Simulation summary

amorphous Si3N4 with 4.3 NH2 and 4.3 NH per nm², reaction N-H* + SiH3Cl → N-SiH3* + HCl, 1.16 nm² cell, gas at 10 Pa by transition-state theory on rev-vdW-DF2//r2SCAN+rVV10 (remark: this method missed its lab check on sticking probabilities; its edge-sharing tetrahedra may be unusually reactive; one patch of a glass that a learned potential made; the adsorbed by-product has given its proton to another atom; the slab has a lower form) → common logarithm of the rate coefficient for the reverse process (per second) at 250 °C 5.5